Calculated properties

With r2SCAN meta-GGA, we obtain for Zn3BeSe4 (space group I-42m) a highest phonon frequency ω$_{max}$ of 487 cm-1, a highest long-wavelength LO phonon frequency ω$_{LO}$ of 487 cm-1, an average phonon frequency of 193 cm-1, a Debye temperature Θ$_{D}$ based on the mean phonon frequency ⟨ω⟩ of 371 K, a width of the largest phonon bandgap of 201 cm-1 and a ZPE of 36.0 meV atom⁻¹.

With r2SCAN+rVV10, we obtain for uranium oxytribromide (space group P4$_{2}$/mnm) a highest phonon frequency ω$_{max}$ of 687 cm-1, a highest long-wavelength LO phonon frequency ω$_{LO}$ of 687 cm-1, an average phonon frequency of 149 cm-1, a Debye temperature Θ$_{D}$ based on the mean phonon frequency ⟨ω⟩ of 285 K, a width of the largest phonon bandgap of 166 cm-1 and a ZPE of 27.7 meV atom⁻¹.

With r2SCAN meta-GGA, we obtain for MgZnS2 (space group Pna21) a highest phonon frequency ω$_{max}$ of 406 cm-1, a highest long-wavelength LO phonon frequency ω$_{LO}$ of 406 cm-1, an average phonon frequency of 230 cm-1, a Debye temperature Θ$_{D}$ based on the mean phonon frequency ⟨ω⟩ of 441 K, a width of the largest phonon bandgap of 22 cm-1 and a ZPE of 42.7 meV atom⁻¹.

Calculations on BaSrAgBi (space group F$\bar{4}$3m) with r2SCAN+rVV10 yield a highest phonon frequency ω$_{max}$ of 123 cm-1, a highest long-wavelength LO phonon frequency ω$_{LO}$ of 109 cm-1, an average phonon frequency of 70 cm-1, a Debye temperature Θ$_{D}$ based on the mean phonon frequency ⟨ω⟩ of 134 K, a width of the largest phonon bandgap of 0 cm-1 and a ZPE of 13.0 meV atom⁻¹.

With r2SCAN meta-GGA, we obtain for Be$_{2}$(BO$_{3}$)F (space group R$\bar{3}$c) a highest phonon frequency ω$_{max}$ of 1460 cm-1, a highest long-wavelength LO phonon frequency ω$_{LO}$ of 1460 cm-1, an average phonon frequency of 628 cm-1, a Debye temperature Θ$_{D}$ based on the mean phonon frequency ⟨ω⟩ of 1205 K, a width of the largest phonon bandgap of 219 cm-1 and a ZPE of 116.9 meV atom⁻¹.

With r2SCAN meta-GGA, we obtain for Mg$_{6}$HfO$_{8}$ (space group Fm$\bar{3}$m) a highest phonon frequency ω$_{max}$ of 703 cm-1, an average phonon frequency of 371 cm-1, a Debye temperature Θ$_{D}$ based on the mean phonon frequency ⟨ω⟩ of 711 K, a width of the largest phonon bandgap of 62 cm-1, a ZPE of 68.9 meV atom⁻¹ and a specific heat at constant volume at 298 K of 0.628 J/g·K.

Calculations on Sr$_{7}$Ru$_{6}$O$_{21}$ (space group R3) with r2SCAN meta-GGA (remark: has imaginary modes; may be too low, without LO-TO splitting) yield a highest phonon frequency ω$_{max}$ of 784 cm-1.

With r2SCAN+rVV10, we obtain for thallium tantalum selenide (space group I$\bar{4}$3m) a highest phonon frequency ω$_{max}$ of 284 cm-1, a highest long-wavelength LO phonon frequency ω$_{LO}$ of 284 cm-1, an average phonon frequency of 97 cm-1, a Debye temperature Θ$_{D}$ based on the mean phonon frequency ⟨ω⟩ of 186 K, a width of the largest phonon bandgap of 138 cm-1 and a ZPE of 18.1 meV atom⁻¹.

With r2SCAN meta-GGA, we obtain for lithium periodate (space group P2$_{1}$/c) a highest phonon frequency ω$_{max}$ of 905 cm-1, a highest long-wavelength LO phonon frequency ω$_{LO}$ of 905 cm-1, an average phonon frequency of 366 cm-1, a Debye temperature Θ$_{D}$ based on the mean phonon frequency ⟨ω⟩ of 701 K, a width of the largest phonon bandgap of 364 cm-1 and a ZPE of 68.0 meV atom⁻¹.

With r2SCAN meta-GGA, we obtain for Tl2Pt2O7 (space group Fd-3m) a highest phonon frequency ω$_{max}$ of 723 cm-1, an average phonon frequency of 362 cm-1, a Debye temperature Θ$_{D}$ based on the mean phonon frequency ⟨ω⟩ of 694 K, a width of the largest phonon bandgap of 70 cm-1, a ZPE of 67.3 meV atom⁻¹ and a specific heat at constant volume at 298 K of 0.227 J/g·K.

Calculations on AlCr$_{2}$VO$_{6}$ (space group R3) with r2SCAN+U yield a highest phonon frequency ω$_{max}$ of 738 cm-1, a highest long-wavelength LO phonon frequency ω$_{LO}$ of 732 cm-1, an average phonon frequency of 432 cm-1, a Debye temperature Θ$_{D}$ based on the mean phonon frequency ⟨ω⟩ of 828 K, a width of the largest phonon bandgap of 6 cm-1 and a ZPE of 80.3 meV atom⁻¹.

Calculations on MnFe(PO$_{4}$)$_{2}$ (space group Pmn2$_{1}$) with r2SCAN+U yield a highest phonon frequency ω$_{max}$ of 1208 cm-1, a highest long-wavelength LO phonon frequency ω$_{LO}$ of 1205 cm-1, an average phonon frequency of 493 cm-1, a Debye temperature Θ$_{D}$ based on the mean phonon frequency ⟨ω⟩ of 946 K, a width of the largest phonon bandgap of 218 cm-1 and a ZPE of 91.7 meV atom⁻¹.